Calculated properties

DD-PBE0 on r²SCAN+rVV10 geometries run on anatase-phase TiO2 with 1 Ti replaced by Zn and 2 O replaced by F in a cell of 8 formula units, lowest arrangement found, stress-free, space group P-42m (remark: not checked against measurements) finished: computed band gap = 3.60 eV
HSE06 on r²SCAN+rVV10 geometries run on polar orthorhombic (Pca21) Hf0.5Zr0.5O2 with Gd on 6.25% of the cation sites and compensating vacancies on 1.56% of the O sites, (001) film at +1% biaxial strain, one quasi-random Hf15Zr15Gd2O63 cell, uniform polarization reversal with oxygen crossing the cation planes, through Pbcm (remark: 4f levels left out) finished: computed band gap (at the transition state) = 4.84 eV
HSE06 on r²SCAN+rVV10 geometries run on wurtzite AlN with B on 16.7% of the cation sites, (0001) film at -2% biaxial strain, one quasi-random Al40B8N48 cell, lowest unconstrained path found for polarization reversal in 48 formula units finished: computed band gap (at the transition state) = 5.62 eV
HSE run on monoclinic (P21/c) HfO2 where Al and Gd occupy 3.12% and 3.12% of the cation sites and compensating vacancies occupy 1.56% of the O sites, stress-free, one quasi-random Hf30AlGdO63 cell (remark: not checked against measurements; 4f levels left out) finished: computed band gap (counting any defect levels) = 5.57 eV
r²SCAN+rVV10 run on antipolar o-ZrO2 (Pbca) with 3.12% of cation sites occupied by Lu and 3.12% by Ta, stress-free, one quasi-random Zr30LuTaO64 cell (remark: not checked against measurements) finished: computed band gap (counting any defect levels) = 4.12 eV
HSE run on monoclinic (P21/c) ZrO2 with Al on 12.5% of the cation sites and Ta on 12.5% of the cation sites, stress-free, one quasi-random Zr24Al4Ta4O64 cell (remark: not checked against measurements) finished: computed band gap (counting any defect levels) = 5.05 eV
r²SCAN+rVV10 run on wurtzite AlN alloyed with B at 2.08% of the cation sites, stress-free, one quasi-random Al47BN48 cell (remark: the same calculation in HSE06 missed its lab check) finished: computed band gap (counting any defect levels) = 4.90 eV
HSE06 on r²SCAN+rVV10 geometries run on antipolar orthorhombic (Pbca) ZrO2 with Sc on 6.25% of the cation sites and compensating vacancies on 1.56% of the O sites, clamped to the polar phase's (111) plane at 0% biaxial strain, in its own lowest orientation, one quasi-random Zr30Sc2O63 cell (remark: not checked against measurements) finished: computed band gap (counting any defect levels) = 4.99 eV
r²SCAN+rVV10 run on tetragonal (P42/nmc) Hf0.5Zr0.5O2 co-doped with La on 3.12% and Y on 3.12% of the cation sites, with compensating vacancies on 1.56% of the O sites, stress-free, one quasi-random Hf15Zr15LaYO63 cell (remark: not checked against measurements; the tetragonal cell is distorted, and is tetragonal only on average) finished: computed band gap (counting any defect levels) = 4.45 eV
HSE06 on r²SCAN+rVV10 geometries run on Pca2₁ ZrO2 with Gd on 12.5% and Nb on 12.5% of the cation sites, stress-free, one quasi-random Zr24Gd4Nb4O64 cell, uniform polarization reversal with the polar and spacer layers swapping roles (remark: 4f levels left out) finished: computed band gap (at the transition state) = 4.72 eV
HSE06 on r²SCAN+rVV10 geometries run on Ce-substituted Pbca ZrO2 (antipolar orthorhombic), Ce/(all cations) = 6.25%, clamped to the polar phase's (001) plane at +1% biaxial strain, in its own lowest orientation, one quasi-random Zr30Ce2O64 cell (remark: not checked against measurements) finished: computed band gap (counting any defect levels) = 4.08 eV
rev-vdW-DF2 with spin-orbit coupling run on a stack of α-In2Se3-type Ga2Se3 (fourfold side down), α-In2Se3-type Ga2Se3 (fourfold side down) and α-In2Se3-type Ga2Se3 (fourfold side up) (bottom to top) in AbBcA BcCaB CbAaC stacking, sites lettered from the bottom, anions in capitals (remark: not checked against measurements; rough, as the gap is nearly or fully closed) finished: computed band gap = 0.04 eV